KHfO(AsO4) (Pna21) was studied in r2SCAN, where its density equals 4.74 g/cm³, its energy above competing phases equals -10 meV/atom and its cohesive energy equals 5.55 eV/atom.
W3Tc (Cmmm, orthorhombic) was studied in r2SCAN, where its density equals 17.36 g/cm³, its cohesive energy equals 7.48 eV/atom and its states at Fermi level equals 0.794 per eV per atom.